Within r2SCAN molecular dynamics, the recoil ejection of F from the surface of initially clean Al(110) surface with F at a coverage of 13.3 × 10¹⁴ cm⁻² (outermost F atom with 1 F-Al bond to the surface, 9.392 eV recoil along the outward surface normal, 0.90 nm² cell, 0 K, single trajectory) is found to have a mag. moment on the F (atomic spheres, 5.65 fs) of 0.00 Bohr magnetons, a mag. moment on the F (atomic spheres, 11.98 fs) of 0.00 Bohr magnetons, a mag. moment on the F (atomic spheres, 18.04 fs) of 0.00 Bohr magnetons, a mag. moment on the F (atomic spheres, 26.5 fs) of 0.28 Bohr magnetons, a mag. moment on the F (atomic spheres, 36.17 fs) of 0.38 Bohr magnetons and a mag. moment on the F (atomic spheres, 48.54 fs) of 0.40 Bohr magnetons.